| Compound | Method | Remark | Result |
|---|---|---|---|
| W diffusion along the Σ11 (113)[1-10] symmetric tilt grain boundary in bcc Mo | RPBE | the same calculation in r2SCAN missed its lab check | Q along [1-10] (formation + migration) 2.21 eV; Q along [33-2] (formation + migration) 2.44 eV; change in diffusion activation energy from bulk to boundary (direction of lowest activation energy) -2.00 eV; Q_gb,min − Q_bulk + E_seg -1.99 eV |
| W self-diffusion along the Σ5 (001) twist grain boundary in bcc W | RPBE | the same calculation in r2SCAN missed its lab check | Q along [310] (formation + migration) 2.27 eV; Q along [-130] (formation + migration) 2.27 eV; change in diffusion activation energy from bulk to boundary (direction of lowest activation energy) -2.60 eV |